Calculated properties

CH4* on Si-terminated tetragonal MoSi2(112) with O* preadsorbed at 14.5 nm⁻² (1.24 nm² cell) was studied in RPBE//rev-vdW-DF2 (remark: the same calculation in rev-vdW-DF2 missed its lab check on clean surfaces; the surface itself rearranges; the layer has a lower arrangement that the search missed; may include a further rebuilding of the surface), where its binding energy to the surface (negative if bound) equals 0.10 eV and its change in adsorption energy relative to the clean surface (positive = weaker binding) equals 0.04 eV. Within r2SCAN + T-matrix and Boltzmann transport, an Al-on-Si substitution (AlSi) in 3C-SiC (charge -1, no free-carrier scattering, 1e20 defects/cm³, 300 K, relaxation-time approximation) (remark: this method missed its lab check on dopants that give free carriers; the defect's scattering is probably a little low) is found to have a frequency up to which the spectral thermal conductivity integrates to 50% of κ_lat of 4.8 THz and a phonon mean free path ℓ at which the normalised accumulated κ is 50% of 720 nm. Within HSE06-D3(BJ)//r2SCAN+rVV10, the reaction Ge2H5* → GeH* + GeH4(g) (elimination from an adsorbed fragment; the group's GeH3 leaves with one of its own H atoms) at the two atoms of one dimer (Ge-Ge2H5 and Ge-H) on H-terminated Si(001)-(2×1) except at the reaction site (2.36 nm² cell) (remark: not checked against measurements) is found to have an energy of reaction to the separated products of 1.67 eV, a pre-desorption reaction energy (to adsorbed products) of 1.34 eV and an energy cost of desorbing the gaseous product from the surface of 0.33 eV. Ir (single atom) / free-standing pristine 1L 1H-NbS2 was studied in rev-vdW-DF2 (remark: not checked against measurements; a trap on the path costs more to leave), where its through-plane migration barrier across the sheet from the landing site equals 1.97 eV. Within ωB97M-V//r2SCAN+rVV10, the reaction GaCH3(g) → GaCH3* (adsorption of a growth species) on β phase of the clean GaAs(001)-c(4×4) surface (1.28 nm² cell) (remark: not checked against measurements; includes a rearrangement of the surface) is found to have an energy of adsorption (negative when energetically favourable) of -1.97 eV. Within PBEsol ΔSCF on r2SCAN+rVV10 geometries, a surface W atom (bonded to 2 H and 10 W, and to S of the adsorbate; 0.1 Å above the adsorbate-free surface's top heavy atom) beside reacted H2S (split into S (on W) and 2 × H (on W)) on adsorbate-free W(110) (coverage 0.88 per nm²) (remark: its lab check passed, but had no case like this; other products may be lower) is found to have a W 4f7/2 binding energy (referenced to the Fermi level, calibrated to one measured line) of 31.47 eV and a binding energy offset of the tungsten 4f7/2 photoemission peak from the substrate's own peak of 0.08 eV. the decomposition of surface-bound SiHCl3 to surface-bound SiHCl2 and chlorine adatom on Ir(111) was studied in r2SCAN+rVV10//rev-vdW-DF2 (remark: the same calculation in rev-vdW-DF2 missed its lab check; it probably has a faster way to split; the saddle is mainly another motion than the bond's breaking), where its intrinsic activation energy of the surface step, from the adsorbed reactant equals 0.46 eV and its apparent activation energy relative to the gas-phase reactant equals -0.18 eV. Within PBE0-D3(BJ), gaseous GeMe3(NEt2) is found to have a dipole moment of 0.45 D, an orbital energy of the HOMO of -5.72 eV, a calculated E_LUMO − E_HOMO of 5.45 eV, a ZPE of 652.9 kJ/mol, a S⦵(298 K) of 504 J/(mol K) and a harmonic frequency of the mode with the highest IR intensity of 835 cm^-1.